DFT results

Q: What does r2SCAN meta-GGA give for Ta2WCo9 (P-3m1) (remark: doubtful: it includes the strain energy of another functional's geometry)?
A: The formation energy per atom is -0.01 eV/atom.

Task: estimate the r²SCAN+rVV10 result for Co2ZrGe2 (I4/mmm).
Answer: formation energy per atom -0.45 eV/atom

Task: estimate the r2SCAN meta-GGA result for V10Ge7 (P-31m).
Answer: formation energy per atom -0.36 eV/atom

Q: What does DFT (PBEsol) give for ZrTi2Co3Cu6 (Fmmm)?
A: The formation energy per atom is -0.19 eV/atom.

Q: What does HSE06 hybrid DFT give for La4Pd2Ag5 (P2/m) (remark: doubtful: it includes the strain energy of another functional's geometry)?
A: The formation energy per atom is -0.47 eV/atom.

Task: estimate the DFT (PBEsol) result for SrCa5O6 (C2/m).
Answer: formation energy per atom -2.99 eV/atom

Task: estimate the DFT (PBEsol) result for MnCo2NiPt4 (Fmm2).
Answer: formation energy per atom -0.13 eV/atom

Q: What does DFT (PBEsol) give for Mn3Ge (Pm-3n)?
A: The formation energy per atom is -0.09 eV/atom.

Task: estimate the DFT-LDA result for Ge4S6SeTe (R3m) (remark: doubtful: it includes the strain energy of another functional's geometry).
Answer: formation energy per atom -0.35 eV/atom

Task: estimate the r2SCAN meta-GGA result for Mn2FePd3Ni3 (R32) (remark: not the ground state).
Answer: formation energy per atom -0.09 eV/atom

Q: What does GAM give for In6AlGa3P2As8 (C2) (remark: doubtful: it includes the strain energy of another functional's geometry)?
A: The formation energy per atom is -0.10 eV/atom.

Q: What does r2SCAN meta-GGA give for Cs2LaBiSe4 (P2/m)?
A: The formation energy per atom is -1.50 eV/atom.

Q: What does DFT (PBEsol) give for Ru3GeSi2 (P4/mmm)?
A: The formation energy per atom is -0.57 eV/atom.

Task: estimate the SevenNet-0 (machine-learned potential) result for BaSrCu2O8 (P1) (remark: doubtful: it relaxed to a cell whose proportions differ from the given one's by over 8%).
Answer: formation energy per atom -1.15 eV/atom

Q: What does r2SCAN meta-GGA give for copper(II) niobate (CuNb2O6) (P-1) (remark: not the ground state)?
A: The formation energy per atom is -2.39 eV/atom.

Task: estimate the r²SCAN+SOC result for Pd2AuSi4 (R-3m) (remark: doubtful: it includes the strain energy of another functional's geometry).
Answer: formation energy per atom -0.15 eV/atom